CdI2-type cobalt iodide
functional: r2SCAN+U+rVV10
bulk modulus: 22 GPa